DFT results

[PET-MAD-S 1.6 (machine-learned potential)] Rh2Ni2Mg3In (space group Fmmm), +1.5% biaxial strain in the (100) plane: energy relative to the unstrained cell = 3.433 meV/atom, mean in-plane stress, positive in tension = 2.479 GPa
[DFT (PBEsol)] Ag₅Au (space group Pmmm): density of states within about 0.2 eV of the Fermi level = 0.252 states/eV per atom
[GFN1-xTB (tight binding)] Ge₅SiSn₂ (space group P3m1): volume = 26.0 Å³/atom
[r2SCAN meta-GGA] In₄NiPd (space group P4/mmm): resistivity at 300 K = 6.3 μΩ cm
[PET-OMAD-S (machine-learned potential)] GeNbW (space group P6̄2m): bulk modulus = 218 GPa
[SevenNet-0 (machine-learned potential)] GaIn₂N₃ (space group Pm): shear modulus (Hill average) = 57.35 GPa, Young's modulus (Hill average) = 149.6 GPa, Poisson's ratio (Hill average) = 0.304, Vickers hardness (empirical estimate) = 8.660 GPa, longitudinal speed of sound in a polycrystal = 5.618 km/s, transverse speed of sound in a polycrystal = 2.979 km/s
[PET-OMat-S (machine-learned potential)] HfSiTa (space group P4/nmm) (remark: without LO-TO splitting): highest zone-center phonon = 349 cm-1
[HSE06 hybrid DFT] Cd₂Se₃Te₂Zn₃ (space group R3m): calculated smallest direct gap = 0.927 eV
[DFT (PBEsol)] Ca₂Rh₃Zn (space group R3̄m): lowest optical phonon at the zone centre (negative if imaginary) = 90.87 cm⁻¹
[r2SCAN+SOC] GaIn₂NSb₂ (space group P3m1): density of states within about 0.2 eV of the Fermi level = 0.161 states/eV per atom
[GW (G0W0 from r2SCAN)] MgSe₂Te₂Zn₃ (space group P3m1), (0001)-plane biaxial strain: -3.6%: calculated band gap = 1.92 eV
[r2SCAN+D4] CaCsP (space group P4/nmm), biaxially strained by +1% in the (001) plane, cell otherwise fixed: energy relative to the unstrained cell = 1.280 meV/atom, mean in-plane stress, positive in tension = 0.581 GPa
[HSE12s] AuHf₂Mo (space group P4/mmm): density of states within about 0.2 eV of the Fermi level = 0.649 states/eV per atom, mean Fermi velocity = 4.402 10⁵ m/s
[SevenNet-l3i5 (machine-learned potential)] LiAgGa2S4 (space group I-42m), +2.4% biaxial strain in the (001) plane: lowest optical phonon at the zone centre (negative if imaginary) = 62.97 cm⁻¹
[r2SCAN meta-GGA] beta-Y2Si2O7 (space group C2/m), -0.75% biaxial strain in the (100) plane: longest distance from O to its first shell of neighbours = 1.636 Å, strain normal to the (100) plane = 0.622 %
[SevenNet-0 (machine-learned potential)] IOTl₃ (space group Pm3̄m): volume = 28.9 Å³/atom
[HSE06 hybrid DFT] C4Ge3Si3 (space group Imm2): calculated band gap = 0.00 eV
[DFT-LDA] HfMg₂O₆Ti (space group R3), under uniaxial strain of +1.5% in the [0001] direction: calculated smallest direct gap = 3.725 eV
[EAM (force field)] Ta2NiAl3 (space group R-3m) (remark: doubtful: it relaxed to a cell whose proportions differ from the given one's by over 8%; without LO-TO splitting): highest zone-center phonon = 452 cm-1
[PET-OMat-S (machine-learned potential)] Mg₄O₅Zn (space group I4/mmm), under 9 GPa: mean lattice thermal conductivity at 300 K = 23.55 W/(m K), lattice thermal conductivity across the c axis at 300 K = 26.74 W/(m K), mean lattice thermal conductivity at 300 K with a single isotope of each element = 24.89 W/(m K)
[DFT-LDA] Ca₂Mg₄SSe₅ (space group P1̄): volume = 21.3 Å³/atom
[PBEsol+SOC] BaCo₂Ge₂ (space group I4/mmm), in the CaCo₂Ge₂ lattice: density of states within about 0.2 eV of the Fermi level = 0.588 states/eV per atom
[r2SCAN meta-GGA] AlIrLi₂O₄ (space group P2/m) (remark: without LO-TO splitting): highest zone-center phonon = 623 cm-1
[DFT (PBEsol)] YAgS2 (space group C2): transverse speed of sound in a polycrystal = 2.312 km/s, elastic Debye temperature = 279.2 K
[PBEsol+D3(BJ)] CdHg₃Te₄ (space group I4̄2m), under +4.5% shear between [001] and [110]: energy relative to the unstrained cell = 4.091 meV/atom, shear stress = 0.874 GPa
[HSE06 hybrid DFT] CdIrNiZr (space group F4̄3m) (remark: without LO-TO splitting): highest zone-center phonon = 192 cm-1
[HSE06 hybrid DFT] CrO₃Zn (space group R3̄): calculated band gap = 0.00 eV
[DFT (PBEsol)] K2TeCl4I2 (space group I4/m) (remark: without LO-TO splitting): highest zone-center phonon = 260 cm-1
[BLYP] AuBa₂BrO₂ (space group R3̄m): calculated band gap = 2.55 eV
[r2SCAN+rVV10] Hf₂S₃Se₃W (space group P3m1) (remark: without LO-TO splitting): highest zone-center phonon = 347 cm-1
[r2SCAN meta-GGA] Hf₂S₆Zr (space group Cm), under uniaxial strain of +1% in the [100] direction: static dielectric constant = 32.5
[PET-OMAD-S (machine-learned potential)] As₂SbZn (space group Cm): shear modulus (Hill average) = 28.89 GPa, Young's modulus (Hill average) = 75.24 GPa, Poisson's ratio (Hill average) = 0.302, longitudinal speed of sound in a polycrystal = 3.972 km/s, transverse speed of sound in a polycrystal = 2.114 km/s, elastic Debye temperature = 252.3 K